Calculated properties

## AlCpI adsorbed on Al/Ir-terminated IrAl(110)
r2SCAN+rVV10//rev-vdW-DF2 results
remark: the same calculation in rev-vdW-DF2 missed its lab check
formation energy (against Al(s), CH4(g), HI(g) and H2(g)): 1.81 eV

## Al(CH₃)I₂* on Mo(110)
detailed balance with unit sticking on optB88-vdW//rev-vdW-DF2 results
remark: the same calculation in rev-vdW-DF2 missed its lab check on binding energies; a bond is so stretched that an adsorbate may be little more than its pieces; a pose with a barely broken bond is lower; some starts fell apart, so it may be short-lived
log10 of the desorption rate constant in s⁻¹ (200 °C): -24.3
log10 of the desorption rate constant in s⁻¹ (300 °C): -17.1
log10 of the desorption rate constant in s⁻¹ (400 °C): -12.0